| compound | space group | case | theory | remark | result |
|---|---|---|---|---|---|
| HfO2 | - | Cu migration by the interstitial mechanism, polar orthorhombic, charge +2, unpaired electrons: 1 | r²SCAN | this method missed its lab check | migration barrier (along [0 0 1]) 1.83 eV |
| gallium(III) antimonide | - | H diffusing interstitially, zinc-blende, +1 charge state | HSE | - | migration barrier (in all three dimensions) 0.54 eV |
| BN | - | K migration by the interstitial mechanism, zinc-blende, charge +1 | RPA+ on HSE06's orbitals | The program warned of close_contact; this method missed its lab check | migration barrier (in all three dimensions) 1.50 eV |
| C | Fd-3m | N migration by the vacancy mechanism, diamond-cubic, on C's site, paired with a vacancy of C, charge 0, unpaired electrons: 1 | r²SCAN | - | migration barrier (in all three dimensions) 5.64 eV; top of the highest hop in which the guest moves 4.53 eV |
| aluminium oxide | - | vacancy-mediated F diffusion on the O sublattice, corundum, +1 charge state | HSE | At the highest saddle the closed shell isn't the lowest electronic state; this method missed its lab check | migration barrier (in all three dimensions) 4.79 eV |
| AlN | - | Sc migration by the vacancy mechanism, wurtzite, on Al's site, paired with a vacancy of Al, charge -3 | CCSD(T) embedded in RPA+ | this method missed its lab check | migration barrier (within the (0 0 1) plane) 2.46 eV |
| disilicon dinitride oxide | - | Mg diffusing interstitially, orthorhombic, +2 charge state | RPA+ on r2SCAN's orbitals | this method missed its lab check | migration barrier (along [0 0 1]) 0.72 eV |
| yttrium(III) oxide | - | Zn diffusing interstitially, bixbyite, +2 charge state | HSE | this method missed its lab check | migration barrier (in all three dimensions) 0.81 eV |
| Ge | Fd-3m | H migration by the interstitial mechanism, diamond-cubic, charge +1 | HSE | - | migration barrier (in all three dimensions) 0.59 eV |
| calcium difluoride | - | H diffusing interstitially, fluorite-type, +1 charge state | r²SCAN | this method missed its lab check | migration barrier (in all three dimensions) 0.50 eV |
| carborundum | - | Hf diffusing interstitially, 4H, neutral | HSE | The lowest form's or the saddle's largest moves, in the smaller cell and then in HSE06, add up to over 0.8 Å, so HSE06's value is less sure; this method missed its lab check | migration barrier (within the (0 0 1) plane) 1.96 eV |
| magnesia | - | vacancy-mediated Cd diffusion on the Mg sublattice, rock-salt, -2 charge state | r²SCAN | this method missed its lab check | migration barrier (in all three dimensions) 2.07 eV |